Computed values

With r²SCAN, we obtain for InGaAlVAs4 [Pm] a magnetization M of 0.25 μ_B/atom.
With BEEF-vdW, we obtain for Cu3BaO4 [#65] (+2% biaxial strain parallel to (010)) a magnetization M of 0.09 μ_B/atom.
Calculations on VHf4S6Se4 [#156] (lattice parameters set to Hf4ZrS6Se4 values) with optB88-vdW yield a magnetization M of 0.07 μ_B/atom.
Calculations on Pt4VMnHf2 [#65] (lattice parameters set to Mo2MnVPt4 values) with DFT-LDA yield a magnetization M of 0.32 μ_B/atom.
In the lab, SnCo2Ti (Fm-3m) shows a saturation moment per atom of 0.49 μB (full Heusler). With GGA-PBEsol, we obtain for Heusler SnCo2Ti a magnetization M of 0.50 μ_B/atom.
With DFT-LDA, we obtain for AgTi [#51] (+2.4% biaxial strain parallel to (010)) a magnetization M of 0.00 μ_B/atom.
Calculations on AlCo2FeC [#123] (+2% biaxial strain parallel to (100)) with HSE yield a magnetization M of 1.01 μ_B/atom.
With HSE, we obtain for L12 Pd3V (under uniaxial strain of +1.5% in the [111] direction) (remark: not the ground state; doubtful) a magnetization M of 0.54 μ_B/atom.
With r2SCAN+rVV10, we obtain for orthorhombic copper metagermanate (+1% biaxial strain parallel to (001)) (remark: not the ground state) a magnetization M of 0.20 μ_B/atom.
When Ru2Gd (MgZn2 type, P63/mmc) is measured, the saturation moment per atom is 2.1 μB (0 K). Calculations on Ru2Gd [#227] with PBEsol+SOC (remark: not the ground state) yield a magnetization M of 0.00 μ_B/atom.
Calculations on W2MnSe4Te2 [P3m1] with rVV10 (remark: not the ground state) yield a magnetization M of 0.21 μ_B/atom.
With rMGGAC, we obtain for NiIrBa2O6 [#225] a magnetization M of 0.50 μ_B/atom.